First-principles data

According to r²SCAN with spin–orbit coupling, Cd4TeSe3 (Pmm2) (remark: The undoped crystal's own electrons and holes change the coefficient by 10 μV/K or more up to 10¹⁸ per cm³ at 900 K, and the second set's often at heavier doping and lower temperature too. Those values hang on the gap, and on giving electrons and holes the same relaxation time. r2SCAN usually makes a gap too narrow. HSE06 gives these bands a gap of 1.16 eV) has an intrinsic charge-carrier density (n_i, 600 K) of 6.9e+15 per cm³ and an intrinsic charge-carrier density (n_i, 900 K) of 1.7e+17 per cm³. At the HSE06 with spin–orbit coupling level, Sn2TeSe6 (C2/m) shows an intrinsic charge-carrier density (n_i, 300 K) of 2.5e+14 per cm³, an intrinsic charge-carrier density (n_i, 600 K) of 2.3e+17 per cm³ and an intrinsic charge-carrier density (n_i, 900 K) of 3.1e+18 per cm³.